| Crystal | Case | Functional | Remark | Energy relative to F on the surface [eV] |
|---|---|---|---|---|
| subsurface interstitial F under the ferromagnetic Ni(111) surface | the most weakly bound atom of an adsorbed layer of 10.5 F atoms/nm² (5 per cell), with the others left on the surface, most stable site up to 2.15 Å deep | rev-vdW-DF2 | this method missed its lab check on pure metals | 3.14 |